compound	space group	case	theory	remark	a_iso(⁹¹Zr) [MHz]
monoclinic ZrO2	P21/c	Nb-Sr pair (Nb(Zr)–Sr(Zr)), charge -2, spin 1/2, about C1 symmetry, nucleus: Zr with 7 O at 2.06 to 2.27 Å, 3.41 Å from the atom with the most spin	PBEsol on HSE06 geometries	hardly checked against measurements for such a metal; the isotropic part is numerically unsure by about 3 MHz; the isotropic part lacks core polarization	-10.9
HfZrO4	Pc	F-F pair (F(O)–F(O)), polar orthorhombic phase, Hf and Zr in alternate (001) planes, charge +1, spin 1/2, on the O site with 1 Hf and 2 Zr at a mean 2.11 Å and the O site with 2 Hf and 1 Zr at a mean 2.11 Å, about C1 symmetry, nucleus: Zr with 7 O at 2.03 to 2.30 Å, 3.47 Å from the atom with the most spin	HSE06	hardly checked against measurements for such a metal; this charge is never the stable one; much of the isotropic part may be the PAW potential's error; the isotropic part is numerically unsure by about 3 MHz; the orbital term is left out, and may be large; the isotropic part lacks core polarization	-7.04